First-principles data

Formula, Space group, Case, Theory, Remark, Ionization potential (IP) [eV]
HfInAgS₃, Cmcm, "(110) face, 7.0 Å thick layer", MS0, -, 5.1
TiSi₂C₃, P3m1, "(112̄0) face, 7.8 Å thick layer", vdW-DF3-opt1, -, 4.8
CrSc₂F₈, C2/m, "(110) face, 15.3 Å thick layer", PBEsol, -, 5.3
ordered Sn₀.₂₅Si₀.₇₅, Pmmn, "(100) face, slab thickness 10.1 Å, H-passivated", PBEsol, -, 4.7
ZnCuLuAs₂, P3m1, "(112̄0) face, 4.0 Å thick layer", PBEsol, -, 4.6
beta1-UK₂F₆, -, "(101̄0) face, 22.7 Å thick layer", PBEsol, -, 2.8
AgLuCs₂F₆, Fm3̄m, "(110) face, 6.4 Å thick layer", HSE06, -, 7.5
Ga₂In₂P₃As, P3m1, "(112̄0) face, 4.0 Å thick layer", HSE06, -, 6.1
ordered GeS₀.₂₅Se₀.₇₅, -, nanosheet, HSEsol, -, 4.6
Ga₂InBAs₄, Cm, "(010) face, 5.9 Å thick layer", r2SCAN, -, 5.2
CoC4N2H4Cl2, -, sheet, HISS, -, 7.0
ZnSrOTe, P6₃mc, "(112̄0) face, 6.2 Å thick layer", r²SCAN+D4, -, 5.0
Li2CdSiS4, I-4, "(100) surface, 5.6 Å film", HISS, -, 6.6
Fr2HgF2Cl2, I4/mmm, "(001) surface, 8.0 Å film", HISS, -, 6.9
BiSbSeTe2, R3m, "sheet, 2 layers", PBEsol+D3(BJ), doubtful, 5.0
Cs₂SeCl₆, Fm3̄m, "(110) face, 14.5 Å thick layer", LDA, -, 7.0
Ag₂SrGeS₄, I222, "(001) face, 7.6 Å thick layer", r²SCAN+SOC, -, 5.6
Sc₂Se₃, Fddd, "(001) face, 17.1 Å thick layer", PBEsol, -, 5.2
Pt3TeS2Se3, -, sheet, PBEsol, doubtful, 5.4
Sn₅PbTe₆, C2/m, "(010) face, 20.1 Å thick layer", SCAN, -, 4.5
Ag2SnSe3, Fdd2, "(010) surface, 12.8 Å film", r2SCAN, -, 5.4
Lu₂Ba₃O₆, I4/mmm, "(101) face, 12.6 Å thick layer", r2SCAN, -, 4.2
SnGeS₂Se₂, Cm, "nanosheet, 2-layer-thick film", HSE06+D3, doubtful, 6.2
ScYRb₂S₄, P3̄m1, "(112̄0) face, 9.8 Å thick layer", PBEsol, -, 4.2
Zn₄CdSe₃Te₂, Imm2, "(010) face, 8.4 Å thick layer", mBEEF, -, 5.5
InCdAgS₃, Cm, "(010) face, 4.1 Å thick layer", HISS, -, 6.7
ScSbTe, I4/mmm, "(100) face, 4.1 Å thick layer", SCAN+rVV10, -, 5.1
Ca₄N₂ClI, R3̄m, "(112̄0) face, 9.2 Å thick layer", SOGGA, -, 3.3
AlGa₃N₂As₂, Cm, "(010) face, 5.3 Å thick layer", HSE06, -, 5.5
NiWO4, P2/c, "(010) surface, 11.2 Å film", PBEsol, not the ground state, 7.2
orthorhombic GaAgS₂, -, "(010) face, 7.9 Å thick layer", PBEsol, -, 5.9
ZrSnO4, C2/c, "(001) surface, 7.6 Å film", HSE06, -, 7.4